Calculated properties

Formula & Case & Method & Remark & Result \\
\hline
amorphous GeSe2 network & reaction Se-Se + HCl → Se-Cl + H-Se of one molecule with one Se-Se bond, at the bond with the lowest transition state found & rev-vdW-DF2 on r²SCAN+rVV10 geometries & barely checked against measurements; a learned potential made the glass; probably about 0.2 eV too low, to judge by coupled cluster on molecules; the attacked bond doesn't fully break & ETS − E(lowest state of the molecule beside the bond) 1.29 eV \\
OH-terminated α-cristobalite SiO2(101), 4.9 single SiOH/nm² & reaction O-H* + AlCl3 → O-AlCl2* + HCl (first ligand exchange), 1.63 nm² cell & ωB97M-V//r²SCAN+rVV10 with a CCSD(T) cluster correction & r2SCAN+rVV10 missed its lab check on barriers; a lower path may exist & energy barrier from a local minimum to a saddle point, largest along the path 0.70 eV; reverse reaction barrier, largest minimum-to-saddle-point rise 0.71 eV \\
β-Si3N4(0001) with 6.0 NH2 and 6.0 NH per nm² & reaction N-H* + N-ZnEt* → (N)2Zn* + C2H6 (later ligand exchange; following N-H* + ZnEt2 → N-ZnEt* + C2H6; the grafted Zn is bonded to one N and one NH2 of the surface), 1.50 nm² cell & HSE06-D3(BJ)//r²SCAN+rVV10 & r2SCAN+rVV10 missed its lab check on barriers; a lower path may exist; may be largely strain & energy barrier 1.83 eV; activation barrier for the reverse reaction, starting from the adsorbed products 1.25 eV \\
4H-SiC(000-1) slab whose top-layer C atoms are each capped with a single H & etch step (*Si)CH3 + *Si-H → *Si-*Si + CH4(g) (CH4 leaving, with a neighbour's H; once the site has reacted with 2 H2), 0.98 nm² cell & rev-vdW-DF2//r²SCAN+rVV10 & r2SCAN+rVV10 missed its lab check on barriers; on the hexagonally stacked one of this polytype's two terraces & activation energy Ea 1.22 eV \\
hydroxylated monoclinic HfO2 (-111) with terminal and bridging OH densities of 2.3 and 2.3 nm⁻² respectively & reaction O-H* + PCl3 → O-PCl2* + HCl (first ligand exchange), 1.31 nm² cell & r²SCAN+rVV10 & this method missed its lab check on barriers; the barrier may be largely the molecule's release from another site; the saddle covers only part of the step & ΔE‡ relative to the adsorbed reactants 0.65 eV; TS energy relative to isolated reactants -0.28 eV; effective activation barrier E_eff (maximum height of any state above any preceding state, desorption included) 1.09 eV \\
clean (11-20) AlN & reaction PH3(g) → PH2* + H* (dissociative adsorption; PH2 goes to the Al atom and H to the N atom) at two bonded surface atoms (bare Al and bare N), 1.07 nm² cell & rev-vdW-DF2//r²SCAN+rVV10 & r2SCAN+rVV10 missed its lab check on barriers & ΔE‡ relative to the adsorbed reactants 1.16 eV; TS energy relative to isolated reactants 0.19 eV; reverse barrier height 1.43 eV \\
diamond(100)-(2×1), with one F on each dimer atom & etch step (*C)2(*CF)CF + F(g) → (*C)2CF2 + *CF• (F• breaking the C-C dimer bond), 1.01 nm² cell & rev-vdW-DF2//r²SCAN+rVV10 & r2SCAN+rVV10 missed its lab check on barriers; semilocal DFT tends to lower or remove radicals' barriers & reaction barrier with respect to the adsorbed reactant 2.16 eV; transition state energy with respect to the separated reactants 2.00 eV; Ea,rev 0.83 eV \\
Si(100)-(2×1) surface with every surface dimer terminated by one H per atom & etch step (*Si)2(*SiH)SiH + H2O(g) + H2O(g) → (*Si)2SiH(OH) + *SiH2 + H2O(g) (H2O breaking the Si-Si dimer bond, with a second H2O as the proton's relay), 1.18 nm² cell & ωB97M-V//r²SCAN+rVV10 & r2SCAN+rVV10 missed its lab check on barriers & reaction barrier with respect to the adsorbed reactant 1.41 eV; max_(i<j) (Ej − Ei) along the reaction path, including desorption 1.41 eV \\
clean alpha-Al2O3 (0001) & etch step PF3(g) → F (on 1 Al) + PF2 (on 1 Al and 1 O), with the surface's Al-O parted (PF3 breaking its P-F bond), 1.37 nm² cell & HSE06-D3(BJ)//r²SCAN+rVV10 & not checked against measurements & reaction barrier measured from the adsorbed initial state 0.42 eV; TS energy relative to isolated reactants -0.36 eV; activation energy of the reverse reaction 1.56 eV \\
(100) facet of LiF & ligand transfer F* + SiHCl3 → Cl* + SiHFCl2, which hands Cl to a top Li atom (originally bonded to 5 F), 1.18 nm² cell & RPBE//r²SCAN+rVV10 & r2SCAN+rVV10 missed its lab check on barriers; the saddle may be that of another motion & reaction barrier with respect to the adsorbed reactant 0.86 eV; transition state energy with respect to the separated reactants 1.10 eV; reverse activation barrier relative to the adsorbed products 0.91 eV; max_(i<j) (Ej − Ei) along the reaction path, including desorption 1.10 eV \\
otherwise H-covered Ge(001)-2×1 & reaction F* + H* → HF(g) (recombinative desorption) at the two atoms of one dimer (Ge-F and Ge-H), 2.56 nm² cell & rev-vdW-DF2//r²SCAN+rVV10 & r2SCAN+rVV10 missed its lab check on barriers & energy barrier 1.53 eV; Ea,rev (from adsorbed products) 0.37 eV \\
clean GaAs (110) facet & reaction Sb(CH3)3(g) → Sb(CH3)2* + CH3* (dissociative adsorption; Sb(CH3)2 goes to the As atom and CH3 to the Ga atom) at two top atoms that face each other across a trough (bare Ga and bare As), 1.35 nm² cell & HSE06-D3(BJ)//r²SCAN+rVV10 & r2SCAN+rVV10 missed its lab check on barriers; a higher saddle may lie on the way & activation energy with respect to the adsorbed reactant 1.62 eV; ETS relative to separated reactants 0.21 eV; reverse reaction barrier 1.20 eV \\
clean Si0.5Ge0.5(001)-2×1, strained to the lattice of Si (−2.0%) & reaction BH3(g) → BH2* + H* (dissociative adsorption; BH2 goes to the Ge atom and H to the Si atom) at the two atoms of one dimer (bare Si and bare Ge), 2.36 nm² cell & rev-vdW-DF2//r²SCAN+rVV10 & r2SCAN+rVV10 missed its lab check on barriers; one random arrangement of the alloy & activation energy with respect to the adsorbed reactant 0.14 eV; ETS relative to separated reactants -1.36 eV \\
clean Al(111) surface & etch step CH3F(g) → CH3 (on 1 Al) + F (on 1 Al) (CH3F breaking its C-F bond), 1.10 nm² cell & rev-vdW-DF2//r²SCAN+rVV10 & not checked against measurements & reaction barrier with respect to the adsorbed reactant 0.55 eV; transition state energy with respect to the separated reactants 0.37 eV; Ea,rev 2.38 eV; overall activation energy, taken as the largest climb from any state to a later one 0.55 eV \\
clean GaSb(110) surface & etch step CH3F(g) → CH3 (on 1 Sb) + F (on 1 Ga) (CH3F breaking its C-F bond), 1.58 nm² cell & r²SCAN+rVV10 & not checked against measurements & reaction barrier measured from the adsorbed initial state 0.58 eV; TS energy relative to isolated reactants 0.18 eV; activation energy of the reverse reaction 1.57 eV; effective barrier (largest energy rise from an earlier to a later state along the pathway) 0.58 eV \\
a-Si:H with C_H = 10 at.% (simulation cell: H12Si108) & reaction Si-H + NH3 → Si-NH2 + H2 of one molecule with one Si-H bond, at one 1.5 Å bond picked for a low transition state, with the attacked Si bonded to H at 1.50, Si at 2.35, Si at 2.36 and Si at 2.38 Å, and the leaving H to 1 Si & r²SCAN on r²SCAN+rVV10 geometries & barely checked against measurements; a learned potential made the glass; other bonds change too; probably about 0.2 eV too low, to judge by coupled cluster on molecules; the highest of 2 saddles; includes the molecule's move from another atom, where it may react more easily & ETS − E(lowest state of the molecule beside the bond) 1.95 eV \\